DFT results

ordered Sn0.5Si0.5O2 [P2] was studied in rigid-ion Morse (force field), where its bulk modulus B0 equals 8 GPa.

N_O (site 1 of 8) in ordered Mg0.5Zn0.5O [Cm] (substituted fraction x = 1/16) was studied in r2SCAN meta-GGA, where its total magnetic moment per cell equals 1 Bohr magnetons and its maximum spin magnetic moment on a single atom equals 0.587 Bohr magnetons.

Within DFT (PBE), Nb substituting for Ti in HfTiSi4 [F222] (1 in 6) is found to have a substitution energy of -0.2 eV.

ZnSiAs2 (zinc silicon arsenide) [I212121] (with -1% equibiaxial strain parallel to (100) in the ordered crystal's frame) was studied in DFT (PBEsol), where its lattice constant a equals 5.534 Å, its b equals 5.643 Å and its c lattice constant equals 10.81 Å.